Simulation summary

Formula & Symmetry & Theory & n(Ge 4p) per atom summed over filled states & Centre of gravity of the occupied Ge 4p states with respect to the Fermi energy [eV] \\
\hline
RhNbGe & P-6m2 & DFT (r2SCAN) & 2.8 & -4.09 \\